{"formula": "Ba2CaZnO4", "sg": "Cmmm", "xc": "HLE17", "reciprocal of the direction-averaged inverse hole effective mass [m_e]": 1.242}